Computed values

Rb2SnO2S in Cmcm
functional: r2SCAN + SOC
valence-band spin splitting: 0.00 meV
valence-band spin-splitting constant: 0.00 eV Å
spin splitting of the conduction band: 0.00 meV
spin-splitting parameter α of the conduction band: 0.00 eV Å